compound	system	method	remark	result
bare NiAl(110) surface	ordered monolayer of the carboxylic acid C3H6O2 (R-COOH → RCOO* + ½ H2, R = ethyl)	rev-vdW-DF2	this kind of calculation missed its lab check	energetically most favourable coverage on a per-molecule basis, of 3.46 and 4.33 4.33 molecules/nm²
clean Mo(110) surface	Cl atom (bonded to Si, and to Mo of the surface; one of 2 alike) of intact adsorbed SiMeCl3, areal coverage of 0.89 per square nanometer	PBEsol ΔSCF on r2SCAN+rVV10 geometries	not checked against measurements; at best metastable, as a reacted form is lower	core-level Cl 2p3/2 binding-energy shift (relative to Cl bonded to Si in gaseous SiMeCl3, after adding the adsorbate-free surface's work function) -1.01 eV
the reaction SiH(CH3)3* → Si(CH3)3* + H* on Ir(111) precovered with 7.8 CH3 per nm²	1.03 nm² cell	harmonic transition-state theory on RPBE//rev-vdW-DF2	the barrier may be too high, as the path starts above the reactants' lowest state; the layer rearranges into a higher form than its reference, and a lower one may exist; may be too fast, as any rise to the separated fragments isn't counted; the reactant is unbound in this method, so this means little	log10(kf/s⁻¹) at 200 °C -22.2; log10(kf/s⁻¹) at 300 °C -16.7; log10(kf/s⁻¹) at 400 °C -12.8
isolated Al atom on a graphene sheet under 3% in-plane biaxial tensile strain	-	transition-state theory on rev-vdW-DF2 with r2SCAN+rVV10's prefactor	the same calculation in r2SCAN+rVV10 missed its lab check on barriers	single-path hopping rate in the most favourable direction at 25 °C 4.9e+10 s⁻¹
bare tetragonal W2N(001), of the β-Mo2N type	ordered monolayer of the carboxylic acid C5H10O2 (R-COOH → RCOO* + ½ H2, R = butyl), 5.46 molecules per nm², 1 per cell	BEEF-vdW on rev-vdW-DF2 geometries	not checked against measurements	bare-substrate work function 4.18 eV
thermal ALD of Cu on Cu(111) from Cu(P(CH3)3)(acac), then chd	doses: 10 Pa for 2 s then 100 Pa for 10 s, with 5 s purges, acac: acetylacetonate, chd: 1,3-cyclohexadiene	a mean-field microkinetic model on r2SCAN+rVV10//rev-vdW-DF2 (worse than guessing on published processes)	this model missed its lab check; the model has no sink for the precursor's carbon, so any that stays limits growth; unlimited, CVD-like growth from an endless supply of gas, with solid C favoured	net Cu deposition per ALD cycle at 200 °C 58000 atoms/nm²; net Cu deposition per ALD cycle at 400 °C 70 atoms/nm²
first intermediate in the aqueous cleavage of the Ge-Si bond of Ge(SiH3)(OH)2-SiH3 (a cluster model of SiGe) by water	4 further explicit waters, in pure water, associative path; at this point: adduct	ωB97M-V/SMD//B3LYP-D4	-	Wiberg bond order between the central Ge and the leaving Si 0.93; intrinsic atomic orbital (IAO) charge on the Ge center 0.85 e; IAO charge on the leaving Si 0.40 e
gas-phase conversion of Rh(CH2CHCH2)3 to Rh(CH2CHCH2)2(PH2) via protonolysis by PH3 with release of CH3CHCH2	-	r2SCAN-D4//ωB97X-D3(BJ)	the same calculation in ωB97M-V missed its lab check on transition metals' reaction enthalpies	298 K reaction enthalpy -15.7 kJ/mol